Calculated properties

| crystal | system | method | remark | result |
|---|---|---|---|---|
| amorphous In2O3 | O atom (bonded to 3 In; 3.51 Å from the defect) at an O vacancy (charge 0; the missing O was bonded to 4 In; nearest metals In at 1.7 Å, In at 2.2 Å, In at 2.3 Å, In at 2.6 Å and In at 3.8 Å) | LAK on r2SCAN geometries | such values missed their lab check; a learned potential made the glass; it may ionize in a larger cell; includes a lasting rearrangement of the glass | oxygen-17 quadrupolar coupling C_Q 2.62 MHz |
| [Ce(C4H4O6)(OH)(H2O)4]+ in water | dodecahedral, singlet, ligand bound by 1 alcohol OH and 2 carboxyl O, protonated at alcohol O and coordinated alcohol O; ligand, in any protonation state: L-tartrate | B3LYP-D4/C-PCM with no outer waters | - | internuclear distance between the most positively charged H and the O bonded to it 0.971 Å; zero-point vibrational energy 520.2 kJ mol⁻¹; CN(Ce) 8 |